Calculated properties

a-SiO2/largely crystalline HfO2 with a dipole layer of mixed oxide, 50% P plus 50% V, dosed at 10.9×10¹⁴ cations cm⁻²
functional: DFT (r2SCAN)
remark: a learned potential made the glass; this method failed its lab check
thickness increment Δt: 5.619 Å
formation energy per cation from the crystalline oxide: -0.358 eV

SiO2(amorphous)/HfO2(largely crystalline) with a layer of 50% P–50% W mixed oxide
functional: DFT (r2SCAN)
remark: a learned potential made the glass
thickness increment Δt: 4.156 Å
formation energy per cation from the crystalline oxide: -0.306 eV

LaO_x-layered amorphous SiO2/largely crystalline HfO2 stack
functional: DFT (r2SCAN)
remark: a learned potential made the glass
thickness increment Δt: 2.960 Å
formation energy per cation from the crystalline oxide: -0.531 eV

SiO2(amorphous)/HfO2(largely crystalline) with a layer of 50% Po–50% Ti mixed oxide
functional: DFT (r2SCAN)
remark: a learned potential made the glass
thickness increment Δt: 2.803 Å
formation energy per cation from the crystalline oxide: 0.060 eV

amorphous SiO2/largely crystalline HfO2 with an oxide layer of Po
functional: DFT (r2SCAN)
remark: a learned potential made the glass
thickness increment Δt: 3.135 Å

amorphous SiO2/largely crystalline HfO2 with an oxide layer of Na
functional: DFT (r2SCAN)
remark: a learned potential made the glass
thickness increment Δt: 1.548 Å
formation energy per cation from the crystalline oxide: -1.287 eV